H interstitial near the amorphous Al2O3/amorphous SiO2 interface, site in a-SiO2 at 1.5 Å from interface no. 2, bound to 1 O in the +1 state and to 1 Al in the -1 state by HISS (remark: one site in one model; a metastable level in HSE06; its depth differs with its charge; the same calculation in HSE06 missed its lab check) => transition level above valence band of amorphous Al2O3 (0/-1) 2.56 eV